Simulation summary

DFT-PBEsol predicts that GaBSb2 (P-4m2) has a bulk modulus of 72 GPa.

mBEEF predicts that orthorhombic RuPtAl<sub>2</sub> (Fmm2, orthorhombic) (remark: doubtful: it includes the strain energy of another functional's geometry) has an energy relative to the P4/mmm order with 67% unlike pairs of 32.98 meV/atom.